formula  space group  functional  remark  enthalpy of formation [eV atom⁻¹]
Al3Ga3P4As2  P3m1  GGA-PBEsol  -  -0.44
PtCo3Fe2  #99  GAM  -  -0.05
NiIrMnTa  #47  optB86b-vdW  doubtful: it includes the strain energy of another functional's geometry  -0.37
RuTi2Nb  #123  HSE  doubtful: it includes the strain energy of another functional's geometry  -0.46
In2B2PSb3  #160  LDA  -  0.27
Au4Ca2Ba2AsP3  #8  GGA-PBEsol  -  -0.93
In2AgSbTe2  #119  PET-OMAD-S (machine-learned potential)  -  -0.16
Hf2PbCaO6  #44  LDA  -  -3.27